DFT results

CoCuGa2 in Pmn2_1, #31 / PET-OMat-S (machine-learned potential) / volume: 13 Å3/atom
Bi3AlO6 in R3 / optB86b-vdW (remark: doubtful) / reciprocal of the direction-averaged inverse hole effective mass: 1.822 m0
GeSi2 in C2/c, -1.2% biaxial strain in the (001) plane / DFT-PBE (remark: doubtful) / average electron effective mass: 0.26 m0
ScCu2InO4 in C2/m, #12, ε_biax = -4.5% in the (010) plane, all other strains zero / DFT-PBEsol / average nearest-neighbor distance ⟨d_NN⟩: 1.844 Å / shortest bond length from In to its first coordination sphere: 2.103 Å / longest In–X distance (X = first-shell neighbor): 2.106 Å